the gas-phase reaction Rh(Me-amd)(CO)2 → Rh(Me-amd)(CO) + CO (Me-amd: N,N'-dimethylacetamidinato) was studied in PBE0-D3(BJ), where its r(Rh-C), leaving ligand, reactant geometry equals 1.846 angstrom, its total WMBO to the leaving ligand equals 1.02, its relaxed bond force constant k<sub>relaxed</sub> for the bond that dissociates equals 327 N/m, its QTAIM charge of the leaving ligand in the reactant equals -0.12 e and its electronic dissociation energy to unrelaxed fragments equals 243 kJ/mol.
Within PBEsol at r²SCAN's lattice, a vacancy of C next to interstitial H in C in Fd-3m (charge -1, C3v symmetry, local vibrational mode: the 2nd highest of 2, a bend or wag of H across its bond to C, 2-fold degenerate) is found to have a harmonic frequency of 1332 1/cm.
Ir_3 cluster on 1L-MoSe<sub>2</sub> (lowest-lying isomer found, unreacted with the support) was studied in PBEsol (remark: the same calculation in r2SCAN+rVV10 missed its lab check), where its formation energy per metal atom (reference: bulk metal) equals 3.58 eV and its binding energy per atom relative to free atoms (positive = bound) equals 4.80 eV.
A surface Cu atom (bonded to 9 Cu, and to Mo of the adsorbate; level with the adsorbate-free surface's top heavy atom) beside the adsorbed product of the step MoO2Cl2 → MoO2Cl* + Cl* on clean Cu(111) (at a coverage of 1.14/nm²) was studied in r²SCAN+rVV10 (remark: the product may have lower forms), where its shortest Cu–Cu bond length equals 2.45 angstrom, its largest bonded Cu–Cu distance equals 2.62 angstrom and its r(Cu_surf–Mo_ads) equals 2.46 angstrom.
(1-ethyl-1,4-cyclohexadiene)(ethylbenzene)ruthenium adsorbed on a full inhibitor layer of butanal (bound by butanal → C4H7O* + ½ H2; 5.6 per nm²) on bare TiN(100) (1.78 nm² cell, gas at 10 Pa) was studied in transition-state theory on optB88-vdW//r²SCAN+rVV10 (remark: not checked against measurements; its electronic state is in doubt; with estimated vibrations), where its log10 of the equilibrium fractional coverage by the intact molecule at 250 °C, ignoring reactions equals -7.8.
a 4-atom Bi cluster on bare cubic TaN(100), distorted (lowest flat-lying form) was studied in PBEsol (remark: a soft, vacancy-free slab, unlike the real crystal), where its shortest Bi-Bi distance in the cluster equals 3.06 angstrom, its distance to the nearest surface Ta atom equals 2.97 angstrom, its net atomic charge summed over the cluster, Bader method equals -0.69 e, its net Hirshfeld spin moment of the cluster equals 0.0 Bohr magnetons and its cluster–substrate binding energy excluding the relaxation of the detached cluster (positive = bound) equals 6.03 eV.
Si on Ga's site next to a vacancy of Ga in wurtzite GaN in P63mc (charge 0, spin 1, about C1 symmetry, nucleus: Si with 4 N at 1.70 to 1.80 Å, part of the defect, 5.15 Å from the atom with the most spin) was studied in HSE06 (remark: the ground state is unsure; the isotropic part lacks core polarization), where its ²⁹Si isotropic hyperfine coupling constant equals 0.30 MHz and its axial spin-dipolar term b of the ²⁹Si A-tensor (A∥ = a<sub>iso</sub> + 2b) equals -0.14 MHz.
the gas-phase dissociation HfCl(OMe) → HfCl + OCH3 was studied in r²SCAN-D4//ωB97X-D3(BJ) (remark: not checked against measurements; the spin-orbit correction may lower a closed shell slightly too much), where its bond dissociation energy at 0 K equals 5.28 eV.